Calculated properties

1. Ru(cyclo[CCHCHCHCHCH]) adsorbed on Al-terminated RuAl(100): r2SCAN+rVV10//rev-vdW-DF2 (remark: the same calculation in rev-vdW-DF2 missed its lab check) formation energy (against Ru(s), CH4(g) and H2(g)) 7.84 eV